First-principles data

* NiAs2, (111) film, about 10 Å thick, with Sb for the outermost As: DFT (LDA) work function 4.55 eV
* Nb (Im-3m), (001) surface, 9.8 Å film: MS2 work function 3.69 eV; vs expt.: work function 4.02 eV (bcc, single crystal, (001) face)
* HfTi2ZrSe7Te, two-dimensional (2D) nanosheet: DFT (PBEsol) work function 5.23 eV
* ScNbN2Br2, carbon-on-nitrogen substitution (CN) (site 2 of 2) in a sheet, 12.5% C doping: DFT (PBEsol) (remark: doubtful) work function 6.92 eV
* D019 Fe3Ga(0001), 6.2 Å thick film: DFT (PBEsol) work function 4.99 eV
* In(001) (No. 229), 7.4 Å thick film: DFT (LDA) (remark: doubtful) work function 4.27 eV; vs expt.: In (phase not stated): work function 4.12 eV (polycrystal or average over low-index faces)
* Fe3Co(100) (No. 51), 7.9 Å thick film: DFT (PBEsol) work function 4.95 eV
* Ba2AlAs(010) (No. 38), 5.1 Å thick film: DFT (PBE) work function 2.41 eV
* PbGe(110) (No. 216), 9.1 Å thick film: DFT (PBE) work function 4.30 eV
* MoPBr (No. 186), two-dimensional (2D) nanosheet, 3-layer slab: optB88-vdW (remark: doubtful) work function 5.79 eV
* LiGe(001) (No. 141), 11.4 Å thick film: DFT (PBEsol) work function 3.39 eV
* HfTeS2 (No. 11), two-dimensional (2D) nanosheet, 1L: optB88-vdW work function 4.75 eV
* FeNi2 (I4/mmm), (110) surface, 8.9 Å film: DFT (LDA) work function 5.01 eV
* MnCo(11-20) (No. 187), 7.3 Å thick film: DFT (PBEsol) (remark: doubtful) work function 4.53 eV
* AuCuSn2 (Pnnm), (010) surface, 14.6 Å film: optB88-vdW work function 4.54 eV
* TiGeSi(010) (No. 43), 10.8 Å thick film: DFT (LDA) work function 4.15 eV
* LiAl3, (111) film, about 12 Å thick: PBE+D3 work function 3.94 eV
* BaFe2As2, thin (101)-oriented layer, thickness ~8 Å, Bi replacing the outermost As atoms: DFT (LDA) (remark: doubtful: the cells may be in different spin or electronic states, so their differences needn't come from the stated change) work function 3.77 eV
* LaIrSi3 (I4mm), (100) surface, 6.4 Å film: DFT (PBEsol) work function 4.08 eV
* ε-Cu3Sn (Pmmn), (100) surface, 8.5 Å film: DFT (PBEsol) work function 4.69 eV
* MnP-type NiSi(001), 11.1 Å thick film: DFT (PBEsol) work function 4.50 eV; vs expt.: NiSi (Pnma): work function 4.82 eV
* marcasite-type FeSe2(100), 7.0 Å thick film: DFT (LDA) (remark: doubtful) work function 5.21 eV
* full-Heusler MnNi2Sn(110), 4.2 Å thick film: DFT (PBEsol) work function 4.45 eV
* NiAs-type TiS(10-10), 5.6 Å thick film: DFT (PBEsol) work function 3.94 eV